DFT-PBEsol predicts that orthorhombic perovskite ZrBaS₃ has a conduction-band effective mass of 0.27 m_0. r2SCAN+D3(BJ) gives a two-dimensional crystal of 1T-HfS₂ (layer number N = 1) a conduction-band effective mass of 0.45 m_0. DFT-PBEsol gives monoclinic SnMg₂SiN₄ (space group Pc) a conduction-band effective mass of 0.27 m_0. PBE+D3(BJ) gives monoclinic hafnium zirconium chloride (HfZrCl₈) (space group P2) (remark: doubtful) a conduction-band effective mass of 6.59 m_0. DFT-PBE predicts that HfGeSi4N8 (space group I-4) has a conduction-band effective mass of 0.49 m_0. revTPSS predicts that orthorhombic CdLi₂GeO₄ (space group C222₁) has a conduction-band effective mass of 0.39 m_0. DFT-PBE gives Al4SbAs2P (space group P-42m) a conduction-band effective mass of 0.17 m_0. DFT-PBEsol gives gamma-AlLiO₂ a conduction-band effective mass of 0.46 m_0. revPBE predicts that YScGa2O6 (space group R3) has a conduction-band effective mass of 0.38 m_0. rev-vdW-DF2 gives monoclinic MoWSTe₃ (space group Pm) a conduction-band effective mass of 0.60 m_0. PBE+D3(BJ) predicts that a two-dimensional crystal of triclinic manganese sulfide (MnS₂) (space group P-1) (layer number N = 1) (remark: doubtful) has a conduction-band effective mass of 5.42 m_0. DFT-PBE gives Na2LiBi3S6 (space group C2/m) a conduction-band effective mass of 0.25 m_0.